Calculated properties

BaCoNpO5 [C2/c] | r2SCAN+U | magnitude of the Co spin magnetic moment with spin-orbit coupling 2.47 Bohr magnetons | magnitude of the Np spin magnetic moment with spin-orbit coupling 1.02 Bohr magnetons | net spin magnetic moment including spin–orbit interaction 3.94 μB per formula unit